r²SCAN+rVV10 gives the (11-20) Tl3AsSe3 surface [R3m, No. 160] an ionization potential (IP) of 5.51 eV. DFT (r2SCAN) gives the (010) LiB6C surface [Amm2, No. 38] an ionization potential (IP) of 3.98 eV. DFT (r2SCAN) predicts that the (11-2) PbCu2O2 surface [C2/c, No. 15] has an ionization potential (IP) of 4.41 eV. DFT (r2SCAN) predicts that the (0001) LiInO2 surface [R-3m, No. 166] has an ionization potential (IP) of 4.60 eV. In experiments on SiC (cubic, F-43m), the ionisation energy is 7 eV (photoemission threshold). r²SCAN+rVV10 gives the (11-20) 8H-SiC surface an ionization potential (IP) of 5.60 eV. r²SCAN+rVV10 predicts that the (100) BaY2S4 surface [Pnma, No. 62] has an ionization potential (IP) of 4.77 eV. DFT (r2SCAN) predicts that the (0001) surface of ZnRe2O8 [P-3m1] has an ionization potential (IP) of 9.20 eV. DFT (r2SCAN) gives the (10-14) RbLuO2 surface [R-3m, No. 166] an ionization potential (IP) of 3.49 eV. DFT (r2SCAN) gives the (110) Zn2Mn3O8 surface [P4_332, No. 212] an ionization potential (IP) of 7.25 eV. r²SCAN+U gives the (131) K3Ni2TaO6 surface [C2/m, No. 12] an ionization potential (IP) of 3.55 eV. r²SCAN+D4 gives the (100) As2Se2S surface [Pnma, No. 62] an ionization potential (IP) of 5.36 eV. DFT (r2SCAN) gives the (01-12) Sc2W3O12 surface [R-3c, No. 167] an ionization potential (IP) of 8.57 eV.